According to r2SCAN+U, TmFeO3 [Pnma] (remark: 4f moments left out) has a magnetic moment per atom of 0.00 Bohr magnetons per atom.
According to r2SCAN, a (1 0 0) slab of Li3WO4 [P2/c] (remark: may be polar) has a γ_surf of 0.80 J m⁻².
At the r2SCAN level, a (1 -1 1) slab of Cu19Sn16 [P1] shows a γ_surf of 0.86 J m⁻².
At the r2SCAN level, a (1 1 0) slab of TiZn2Ga [P4/mmm] shows a work function of 4.16 eV.